First-principles data

Q: What does r2SCAN-D4//ωB97X-D3(BJ) give for the gas-phase ion-pair formation e⁻ + BCl2(NHMe) → BCl(NHMe)⁺ + Cl⁻ + e⁻ (remark: not checked against measurements)?
A: The thermochemical threshold energy at 0 K is 8.22 eV.

Q: What does r2SCAN-D4//ωB97X-D3(BJ) give for the gas-phase dissociative ionization e⁻ + SiMe3Cl → SiMe2Cl + CH3⁺ + 2 e⁻ (remark: not checked against measurements)?
A: The thermochemical threshold energy at 0 K is 13.79 eV.

Task: estimate the r2SCAN-D4//ωB97X-D3(BJ) result for electron ionization of gaseous Sn(GeH<sub>3</sub>)Cl<sub>3</sub> with neutral loss of SnCl<sub>3</sub> to leave GeH<sub>3</sub>⁺ and 2 free electrons (remark: not checked against measurements).
Answer: thermochemical threshold energy at 0 K 10.63 eV

Q: What does CCSD(T)//ωB97X-D3(BJ) give for the gas-phase dissociative electron attachment e⁻ + Me-amd → CH3NC(CH3)NCH2⁻ + H (parent molecule: the neutral radical of the N,N'-dimethylacetamidinato ligand) (remark: not checked against measurements)?
A: The thermochemical threshold energy at 0 K is 1.59 eV.

Q: What does ωB97M-V//ωB97X-D3(BJ) give for dissociative electron attachment to gas-phase TiF yielding F⁻ and Ti (remark: not checked against measurements; a ground state's spin is unsure)?
A: The thermochemical threshold energy at 0 K is 2.41 eV.

Q: What does PBE0-D3(BJ)//ωB97X-D3(BJ) give for the gas-phase dissociative electron attachment e⁻ + HfCpBr2 → HfBr2 + Cp⁻ (remark: not checked against measurements)?
A: The thermochemical threshold energy at 0 K is 3.00 eV.

Q: What does r2SCAN-D4//ωB97X-D3(BJ) give for the gas-phase DEA reaction TaO<sub>2</sub>Cl + e⁻ → TaO<sub>2</sub>⁻ + Cl (remark: not checked against measurements)?
A: The thermochemical threshold energy at 0 K is 2.66 eV.

Q: What does r2SCAN-D4//ωB97X-D3(BJ) give for the gas-phase dissociative electron attachment e⁻ + MoCl(OMe) → Mo(OMe) + Cl⁻ (remark: not checked against measurements)?
A: The thermochemical threshold energy at 0 K is 0.74 eV.

Q: What does CCSD(T)//ωB97X-D3(BJ) give for the gas-phase dissociative ionization e⁻ + GeMeI3 → GeMeI2⁺ + I + 2 e⁻ (remark: not checked against measurements)?
A: The thermochemical threshold energy at 0 K is 9.76 eV.

Task: estimate the r2SCAN-D4//ωB97X-D3(BJ) result for the gas-phase DEA reaction AlF<sub>2</sub>I + e⁻ → AlFI⁻ + F (remark: not checked against measurements).
Answer: thermochemical threshold energy at 0 K 4.21 eV

Q: What does r2SCAN-D4//ωB97X-D3(BJ) give for the gas-phase dissociative electron attachment e⁻ + TiCl(OMe) → TiCl + OCH3⁻ (remark: not checked against measurements)?
A: The thermochemical threshold energy at 0 K is 3.29 eV.

Q: What does ωB97M-V//ωB97X-D3(BJ) give for the gas-phase dissociative ionization e⁻ + IrH(CO)3 → IrH(CO)2 + CO⁺ + 2 e⁻ (remark: not checked against measurements)?
A: The thermochemical threshold energy at 0 K is 16.16 eV.